| Crystal | System | Functional | Remark | ¹³⁹La isotropic hyperfine coupling constant [MHz] | Lanthanum-139 axial hyperfine parameter b (with A∥ = a + 2b) [MHz] |
|---|---|---|---|---|---|
| hexagonal La2O3 | Si_{La} center, charge 0, spin 1/2, about Cs symmetry, nucleus: La with 7 O at 2.33 to 2.76 Å, 3.86 Å from the atom with the most spin, mean of 2 alike | HSE06 | hardly checked against measurements for such a metal; this charge is never the stable one; probably depends on the cell's size; the orbital term is left out, and may be large; the isotropic part lacks core polarization | 23.7 | -0.38 |